HSE06 on r²SCAN geometries run on InGaZnO4 with an amorphous structure, Zn atom (bonded to 4 O; 2.81 Å from the defect) at interstitial H (charge -1; as a hydroxyl; nearest metals Zn at 2.3 Å, In at 2.4 Å, Zn at 2.4 Å, Zn at 2.5 Å and Zn at 2.8 Å) (remark: such values missed their lab check; a learned potential made the glass; it may ionize in a larger cell; metals trap two of the electrons, and in HSE06 such forms are almost never as stable as charge +1; includes a lasting rearrangement of the glass) finished: ⁶⁷Zn C_Q = 18.2 MHz